{"compound": "GeTi3O8", "space_group": "R3m", "system": "+1.2% (0001) biaxial strain", "method": "PBEsol", "lattice constant a [Å]": 5.897, "c [Å]": 28.23, "crystal density [g/cm3]": 2.017, "⟨dNN⟩ [Å]": 1.779, "shortest Ti–X distance (X in the first shell) [Å]": 1.793, "maximum distance from Ti to its first-shell neighbors [Å]": 1.814}
{"compound": "Ag3Cu3Sn2 intermetallic", "space_group": "Pm", "system": "+1.5% (001) biaxial strain", "method": "PBEsol", "lattice constant a [Å]": 5.147, "lattice constant b [Å]": 4.586, "c [Å]": 5.544, "crystal density [g/cm3]": 9.543, "⟨dNN⟩ [Å]": 2.729, "shortest Sn–X distance (X in the first shell) [Å]": 2.717}
{"compound": "Mn2Ni4ZnGe", "space_group": "C2/m", "method": "PBEsol", "lattice constant a [Å]": 7.655, "lattice constant b [Å]": 3.721, "c [Å]": 7.410, "crystal density [g/cm3]": 8.681, "⟨dNN⟩ [Å]": 2.484, "interaxial angle β in the conventional cell [degrees]": 119.0}
{"compound": "AsPO5", "space_group": "Cc", "method": "PBE", "remark": "doubtful", "lattice constant a [Å]": 5.847}
{"compound": "lutetium vanadium manganese oxide (LuVMn6O12)", "space_group": "C2/m", "method": "PBE+U", "lattice constant a [Å]": 10.81, "lattice constant b [Å]": 7.161, "c [Å]": 7.709, "interaxial angle β in the conventional cell [degrees]": 134.0}
{"compound": "cinnabar-type CdTe", "method": "PBEsol", "lattice constant a [Å]": 4.527, "c [Å]": 10.27, "crystal density [g/cm3]": 6.563, "⟨dNN⟩ [Å]": 2.836, "measured": "CdTe (F-43m): density = 5.854 g/cm³ (single crystal, 293 K)"}
{"compound": "GaB7N4P4", "space_group": "Pmm2", "system": "1 GPa", "method": "PBE+D3(BJ)", "lattice constant a [Å]": 5.880, "lattice constant b [Å]": 6.428, "c [Å]": 5.115, "crystal density [g/cm3]": 2.794, "⟨dNN⟩ [Å]": 1.595, "shortest B–X distance (X in the first shell) [Å]": 1.439}
{"compound": "AuIn4 intermetallic", "space_group": "Ccce", "method": "r2SCAN", "lattice constant a [Å]": 6.429, "lattice constant b [Å]": 12.07, "c [Å]": 6.425, "crystal density [g/cm3]": 8.744, "⟨dNN⟩ [Å]": 2.860, "shortest Au–X distance (X in the first shell) [Å]": 2.860}